First-principles data

low-density amorphous structure of InGaZnO$_{4}$ at 5.53 grams per cubic centimetre, O atom (bonded to 2 In and 1 Ga; 3.28 Å from the defect) at an O vacancy holding one H (charge -1; as H on metal; the missing O was bonded to 1 In and 2 Ga; nearest metals Ga at 1.6 Å, In at 2.3 Å, Ga at 2.6 Å, Zn at 3.5 Å and Ga at 3.5 Å) / r²SCAN (remark: such values missed their lab check; a learned potential made the glass; metals trap two of the electrons, and in HSE06 such forms are almost never as stable as charge +1; includes a lasting rearrangement of the glass) / nuclear quadrupole coupling constant C_Q of ¹⁷O: 4.92 MHz / η$_{Q}$: 0.64